Calculated properties

| crystal | system | theory | remark | result |
|---|---|---|---|---|
| a 4-atom Sb cluster on bare Ge(100), with buckled dimers (p(2×2)) | lowest form found, unreacted with the surface | rev-vdW-DF2 | the same calculation in r2SCAN+rVV10 missed its lab check | binding energy per atom against free atoms (positive if bound) 3.21 eV; energy to split into adsorbed clusters of 2 and 2 atoms 0.17 eV |
| a 4-atom Ni cluster on monolayer MoTe2 | lowest form found, unreacted with the surface | HSE06+D3(BJ)//r2SCAN+rVV10 | the same calculation in r2SCAN+rVV10 missed its lab check; an atom lies within the surface; rests on an intact structure that is metastable against reacting with the surface; the flat form isn't level | binding energy per atom against free atoms (positive if bound) 2.88 eV; energy to split into adsorbed clusters of 2 and 2 atoms 0.59 eV |
| Sn6 cluster adsorbed on monolayer MoSe2 | minimum-energy configuration found, non-reacted with the surface | rev-vdW-DF2 | the same calculation in r2SCAN+rVV10 missed its lab check; the program warned about an electronic state | binding energy per atom against free atoms (positive if bound) 2.77 eV |
| a 3-atom Ni cluster on monolayer 1T-PtSe2 | lowest form found, unreacted with the surface | rev-vdW-DF2 | the same calculation in r2SCAN+rVV10 missed its lab check; rests on an intact structure that is metastable against reacting with the surface; the program warned about an electronic state | binding energy per atom against free atoms (positive if bound) 3.16 eV |
| cluster of 4 Sb atoms on a 4H-SiC(0001) surface whose top-layer Si atoms are each terminated by a single H | minimum-energy configuration found, non-reacted with the surface | r2SCAN+rVV10 | this method missed its lab check | binding energy per atom against free atoms (positive if bound) 2.37 eV; energy to split into adsorbed clusters of 2 and 2 atoms 3.38 eV |
| cluster of 4 tin atoms on the bare (001) face of C54 TiSi2 | minimum-energy configuration found, non-reacted with the surface | PBEsol | the same calculation in r2SCAN+rVV10 missed its lab check; the program warned about an electronic state; a cluster changed between flat and heaped in this method; the thin slab distorts; the surface is metastable, as it has a lower form | binding energy per atom against free atoms (positive if bound) 4.13 eV |
| Pt_3 cluster on the hydroxylated (-111) surface of monoclinic HfO2 with 2.3 nm⁻² terminal OH and 2.3 nm⁻² bridging OH | minimum-energy configuration found, non-reacted with the surface | PBEsol | the same calculation in r2SCAN+rVV10 missed its lab check; the program warned about an electronic state | binding energy per atom against free atoms (positive if bound) 4.29 eV |